orthorhombic scandium cobalt arsenide Sc2CoAs(1 1 0) surface [Amm2], thickness t = 7.8 Å; LDA (remark: doubtful: it includes the strain energy of another functional's geometry); surface energy per unit area: 1.4 J/m²
orthorhombic intermetallic TiCoAl(0 0 1) surface [Cmcm], thickness t = 6.0 Å; EAM (force field); surface energy per unit area: 1.4 J/m²